Task: estimate the HSE06+SOC result for free carriers (electrons) in ordered Na0.5Li1.5Si3 (space group Pnma, orthorhombic).
Answer: highest power factor over relaxation time (300 K) 15 ×10¹⁰ W/(m K² s), highest power factor over relaxation time (600 K) 30 ×10¹⁰ W/(m K² s) and highest power factor over relaxation time (900 K) 45 ×10¹⁰ W/(m K² s)